First-principles data

* aqueous-phase H2O2 oxidation of the Si(SiH3)F2-SiH3 cluster model of Si at its Si-Si bond, 1 extra explicit H2O, 1 M etchant, multistep oxidation: DLPNO-CCSD(T)/CBS//B3LYP-D4 plus ωB97M-V/SMD solvation (remark: this method missed its lab check) Gibbs energy barrier at 25 °C (largest rise from the reactants or any minimum reached first) 111.4 kJ/mol, log10 of the Eyring rate per bond in s⁻¹ (25 °C, 1 mol/L of etchant) -6.7
* the aqueous cleavage of the Ge-Se bond of GeH2(OH)-SeGeH3 (a cluster model of GeSe) by HCl, 3 further explicit waters, etchant at 1 mol/L, its parts already together, associative path: r²SCAN-D4/SMD//B3LYP-D4 (remark: this method missed its lab check) Gibbs energy barrier at 25 °C (largest rise from the reactants or any minimum reached first) 58.8 kJ/mol, log10 of the Eyring rate per bond in s⁻¹ (25 °C, 1 mol/L of preassociated etchant) 2.5
* Si–H bond-breaking reaction of the model silicon cluster Si(SiH3)2F-H with NH2O⁻ in water, associative attack at 1 molar etchant, with 3 more water molecules included explicitly: ωB97M-V/C-PCM//B3LYP-D4 (remark: this method missed its lab check) Gibbs energy barrier at 25 °C (largest rise from the reactants or any minimum reached first, even off the path) 79.9 kJ/mol, log10 of the Eyring rate per bond in s⁻¹ (25 °C, 1 mol/L of etchant) -1.2
* the aqueous cleavage of the Al-O bond of AlF2(H2O)-OAl(OH)2(H2O) (a cluster model of Al2O3) by HCl, 3 further explicit waters, etchant at 1 mol/L, its parts already together, a path on which the metal first binds the new group: LC-ωPBE-D3(BJ)/SMD//B3LYP-D4 (remark: this method missed its lab check; the metal has fewer neighbors than in many solids, so may react far more easily than its film; the metal may hold too few waters; ωB97M-V's barriers on metals are below measured ones; forms with a further bridge, which can be much lower, were left out) Gibbs energy barrier at 25 °C (largest rise from the reactants or any minimum reached first) 58.7 kJ/mol, log10 of the Eyring rate per bond in s⁻¹ (25 °C, 1 mol/L of preassociated etchant) 2.5
* the aqueous cleavage of the Si-C bond of SiF3-CH2F (a cluster model of a low-k film, as made or after a plasma) by OH⁻, 3 further explicit waters, etchant at 1 mol/L, associative path: DLPNO-CCSD(T)/CBS//B3LYP-D4 plus ωB97M-V/SMD solvation (remark: this method missed its lab check) Gibbs energy barrier at 25 °C (largest rise from the reactants or any minimum reached first) 145.6 kJ/mol, log10 of the Eyring rate per bond in s⁻¹ (25 °C, 1 mol/L of etchant) -12.7
* F⁻ attack on a Sn(OH)3-OSn(OH)3 cluster representing SnO2 with Sn–O bond rupture in aqueous medium, 2 additional explicit water molecules, 1 M etchant, alternative to the lowest pathway found, incoming group binds to the metal first: ωB97M-V/SMD//B3LYP-D4 (remark: this method missed its lab check; the metal has fewer neighbors than in many solids, so may react far more easily than its film; the metal may hold too few waters; ωB97M-V's barriers on metals are below measured ones; forms with a further bridge, which can be much lower, were left out) Gibbs energy barrier at 25 °C (largest rise from the reactants or any minimum reached first) 44.8 kJ/mol
* Si–Si bond rupture in aqueous medium with F⁻ as the etching species (silicon represented by the cluster SiF3–SiH2SiH3), associative attack at 1 molar etchant, with 3 more water molecules included explicitly: ωB97M-V/C-PCM//B3LYP-D4 (remark: this method missed its lab check) Gibbs energy barrier at 25 °C (largest rise from the reactants or any minimum reached first) 63.7 kJ/mol, log10 of the Eyring rate per bond in s⁻¹ (25 °C, 1 mol/L of etchant) 1.6
* wet-etch step in which H3PO4 in water breaks the Ga-N bond of the GaN cluster model GaCl2(H2O)-NH2, 3 additional explicit H₂O, etchant at 1 mol L⁻¹, path starting with binding of the new group at the metal center: PBE0-D3(BJ)/SMD//B3LYP-D4 (remark: this method missed its lab check; the metal has fewer neighbors than in many solids, so may react far more easily than its film; the metal may hold too few waters; ωB97M-V's barriers on metals are below measured ones) Gibbs energy barrier at 25 °C (largest rise from the reactants or any minimum reached first) 39.0 kJ/mol, log10 of the Eyring rate per bond in s⁻¹ (25 °C, 1 mol/L of etchant) 6.0
* aqueous silicon–hydrogen bond oxidation in the SiH(GeH3)(OH)–H cluster model of SiGe with H2O2 as the oxidant, 3 addl. explicit H2O, 1 M etchant, alt. path (not lowest found), stepwise oxidation: PBE0-D3(BJ)/SMD//B3LYP-D4 (remark: this method missed its lab check) Gibbs energy barrier at 25 °C (largest rise from the reactants or any minimum reached first) 109.0 kJ/mol
* Si–N bond cleavage by F⁻ in the silicon nitride cluster model SiF3-N(SiH3)2 in aqueous solution, 1 further explicit water, [etchant] = 1 M, associative path, not the lowest found: DLPNO-CCSD(T)/CBS//B3LYP-D4 plus ωB97M-V/SMD solvation (remark: this method missed its lab check; rough, as a constrained structure stands in for a saddle; with so few waters the barrier may be far off; ωB97M-V's Si-N barriers are far below those from measured etch rates) Gibbs energy barrier at 25 °C (largest rise from the reactants or any minimum reached first) 78.7 kJ/mol
* B-N bond hydrolysis (aq) of the BN cluster model B(NH2)2-NHB(NH2)2, microsolvated by 3 additional waters, in pure water, associative channel: LC-ωPBE-D3(BJ)/SMD//B3LYP-D4 (remark: this method missed its lab check) Gibbs energy barrier at 25 °C (largest rise from the reactants or any minimum reached first) 95.9 kJ/mol, log10 of the Eyring rate per bond in s⁻¹ (25 °C, in pure water) -4.0
* HCl-induced Hf–O bond scission in HfF3-OSi(OH)3 (a cluster representing hafnium silicate) in water, 3 extra explicit H2O, [preassociated etchant] = 1 M, via initial coordination of the entering group to the metal: PBE0-D3(BJ)/SMD//B3LYP-D4 (remark: this method missed its lab check; the metal has fewer neighbors than in many solids, so may react far more easily than its film; the metal may hold too few waters; ωB97M-V's barriers on metals are below measured ones; forms with a further bridge, which can be much lower, were left out) Gibbs energy barrier at 25 °C (largest rise from the reactants or any minimum reached first) 44.7 kJ/mol, log10 of the Eyring rate per bond in s⁻¹ (25 °C, 1 mol/L of preassociated etchant) 5.0
* HF attack on the germanium model cluster Ge(GeH3)(OH)2-GeH3 with Ge–Ge bond rupture in aqueous solution, associative attack at 1 molar etchant, with 6 more water molecules included explicitly: ωB97M-V/C-PCM//B3LYP-D4 (remark: this method missed its lab check; ωB97M-V's barriers for Ge and SiGe are far above those from measured etch rates) Gibbs energy barrier at 25 °C (largest rise from the reactants or any minimum reached first) 130.8 kJ/mol, log10 of the Eyring rate per bond in s⁻¹ (25 °C, 1 mol/L of etchant) -10.1
* F⁻ attack on a Si(OH)3-Ge(SiH3)3 cluster representing SiGe with Si–Ge bond rupture in aqueous medium, associative attack at 1 molar etchant, with 3 more water molecules included explicitly: PBE0-D3(BJ)/SMD//B3LYP-D4 (remark: this method missed its lab check; ωB97M-V's barriers for Ge and SiGe are far above those from measured etch rates) Gibbs energy barrier at 25 °C (largest rise from the reactants or any minimum reached first) 43.3 kJ/mol, log10 of the Eyring rate per bond in s⁻¹ (25 °C, 1 mol/L of etchant) 5.2
* hydrolytic B-O cleavage of B(OH)2-OSi(OH)3 (a cluster representing borosilicate glass) by aqueous acid (H3O⁺), associative attack at 1 molar etchant, with 2 more water molecules included explicitly: ωB97M-V/C-PCM//B3LYP-D4 (remark: this method missed its lab check; probably too high, as the hydronium must stay beside the bond) Gibbs energy barrier at 25 °C (largest rise from the reactants or any minimum reached first) 65.5 kJ/mol, log10 of the Eyring rate per bond in s⁻¹ (25 °C, 1 mol/L of etchant) 1.3
* aqueous etch step in which water, assisted by H3PO4, cleaves the Si-Si bond of the Si cluster model SiH2(OH)-SiH3, extra explicit waters: 3, etchant: 1 M, mechanism: associative, path: alternative to the lowest found: PBE0-D3(BJ)/SMD//B3LYP-D4 (remark: this method missed its lab check) Gibbs energy barrier at 25 °C (largest rise from the reactants or any minimum reached first) 118.8 kJ/mol
* aqueous cleavage of the Si-H bond of SiH2(CH3)-H (a cluster model of hydrogen-rich SiC or SiCO) by F⁻, extra explicit waters: 3, etchant: 1 M, mechanism: associative, path: alternative to the lowest found: ωB97M-V/SMD//B3LYP-D4 (remark: this method missed its lab check; rough, as a constrained structure stands in for a saddle) Gibbs energy barrier at 25 °C (largest rise from the reactants or any minimum reached first) 111.1 kJ/mol
* aqueous cleavage of the Ge-Ge bond of GeH2-Ge on an edge of a ten-atom cage cut from germanium and capped with H, as on a (100) face (a cluster model of germanium) by HF, 3 additional explicit H₂O, etchant at 1 mol L⁻¹, alternative pathway (direct, no adduct) rather than the lowest found: LC-ωPBE-D3(BJ)/SMD//B3LYP-D4 (remark: this method missed its lab check; ωB97M-V's barriers for Ge and SiGe are far above those from measured etch rates) Gibbs energy barrier at 25 °C (largest rise from the reactants or any minimum reached first) 188.8 kJ/mol
* aqueous cleavage of the Ti-N bond of Ti(OOH)(OH)2-NHTi(OH)3 (a cluster model of titanium nitride in peroxide) by HF, 3 additional explicit H₂O, etchant at 1 mol L⁻¹, path starting with binding of the new group at the metal center: ωB97M-V/C-PCM//B3LYP-D4 (remark: this method missed its lab check; the metal has fewer neighbors than in many solids, so may react far more easily than its film; the metal may hold too few waters; ωB97M-V's barriers on metals are below measured ones; forms with a further bridge, which can be much lower, were left out) Gibbs energy barrier at 25 °C (largest rise from the reactants or any minimum reached first) 16.8 kJ/mol, log10 of the Eyring rate per bond in s⁻¹ (25 °C, 1 mol/L of etchant) 9.9
* wet-etch step in which HCl in water breaks the Ga-Sb bond of the GaSb cluster model GaCl2(H2O)-SbH2, 3 further explicit waters, etchant at 1 mol/L, its parts already together, a second alternative to the lowest path found, a path on which the metal first binds the new group: LC-ωPBE-D3(BJ)/SMD//B3LYP-D4 (remark: this method missed its lab check; the vibrations don't confirm a saddle; the metal has fewer neighbors than in many solids, so may react far more easily than its film; the metal may hold too few waters; ωB97M-V's barriers on metals are below measured ones) Gibbs energy barrier at 25 °C (largest rise from the reactants or any minimum reached first) 59.4 kJ/mol
* aqueous hydrolysis of the silicon model compound SiF3-SiH2OH at the Si-Si bond, microsolvated by 3 additional waters, in pure water, associative channel: DLPNO-CCSD(T)/CBS//B3LYP-D4 plus ωB97M-V/SMD solvation (remark: this method missed its lab check) Gibbs energy barrier at 25 °C (largest rise from the reactants or any minimum reached first) 99.4 kJ/mol, log10 of the Eyring rate per bond in s⁻¹ (25 °C, in pure water) -4.6
* the aqueous cleavage of the Hf-O bond of Hf(OH)3-OTi(OH)3 (a cluster model of doped or mixed HfO2) by H3PO4, 3 further explicit waters, etchant at 1 mol/L, a path on which the metal first binds the new group: LC-ωPBE-D3(BJ)/SMD//B3LYP-D4 (remark: this method missed its lab check; the metal has fewer neighbors than in many solids, so may react far more easily than its film; the metal may hold too few waters; ωB97M-V's barriers on metals are below measured ones; forms with a further bridge, which can be much lower, were left out) Gibbs energy barrier at 25 °C (largest rise from the reactants or any minimum reached first) 63.6 kJ/mol, log10 of the Eyring rate per bond in s⁻¹ (25 °C, 1 mol/L of etchant) 1.7
* Si-O scission by H3PO4(aq) in SiF3-OSn(OH)3 (Sn silicate cluster), associative attack at 1 molar etchant, with 3 more water molecules included explicitly: ωB97M-V/SMD//B3LYP-D4 (remark: this method missed its lab check; the metal has fewer neighbors than in many solids, so may react far more easily than its film; the metal may hold too few waters; forms with a further bridge, which can be much lower, were left out) Gibbs energy barrier at 25 °C (largest rise from the reactants or any minimum reached first) 35.1 kJ/mol, log10 of the Eyring rate per bond in s⁻¹ (25 °C, 1 mol/L of etchant) 6.6
* the aqueous cleavage of the Ge-O bond of Ge(GeH3)3-OH (a cluster model of germanium) by acid hydrolysis with H3O⁺, 3 further explicit waters, etchant at 1 mol/L, associative path: ωB97M-V/C-PCM//B3LYP-D4 (remark: this method missed its lab check; the vibrations don't confirm a saddle) Gibbs energy barrier at 25 °C (largest rise from the reactants or any minimum reached first) 40.0 kJ/mol, log10 of the Eyring rate per bond in s⁻¹ (25 °C, 1 mol/L of etchant) 5.8